Q: What does r²SCAN give for Ge_Ga in Ag2Ga2SSe3 [C2] (1 out of 8)?
A: The unit-cell edge length a is 12.37 Å, the lattice parameter b is 6.023 Å, the lattice parameter c is 5.889 Å, the average of the 4 shortest interatomic distances from the doping site is 2.494 Å and the atomic volume change ΔΩ/Ω_0 is 1.138 %.